Computed values

formula & space group & functional & result \\
\hline
Ta$_6$CoAl$_2$ & P$\bar{6}$2m, No. 189 & r²SCAN & volume per atom 16.6 Å3/atom \\
C9H14BrN & P21 & r2SCAN+rVV10 & average Bader charge of C 0.00 e; average Bader charge of H 0.13 e; average Bader charge of N -1.14 e; average Bader charge of Br -0.75 e \\
KCe$_3$S$_6$ & P2$_1$/m, No. 11 & r2SCAN+rVV10 & Ce 5d projected DOS at the Fermi level (states/eV per Ce atom) 0.015; Ce 4f projected DOS at the Fermi level (states/eV per Ce atom) 3.40; S 3p projected DOS at the Fermi level (states/eV per S atom) 0.022 \\
SrRhAsF & P4/nmm, No. 129 & r²SCAN & interband contribution to ε$_2$ at 0.5 eV 7.1; interband contribution to ε$_2$ at 0.75 eV 7.4; interband contribution to ε$_2$ at 1 eV 7.7; interband contribution to ε$_2$ at 1.25 eV 2.7; interband contribution to ε$_2$ at 1.5 eV 2.3; interband contribution to ε$_2$ at 2 eV 4.3 \\